Q: What does GFN1-xTB (tight binding) give for Al4NP2As [R3m]?
A: The K$_{0}$ is 73 GPa.

Task: estimate the PET-MAD-S 1.6 (machine-learned potential) result for PtAg$_{5}$ [P$\bar{6}$2m].
Answer: K$_{0}$ 107 GPa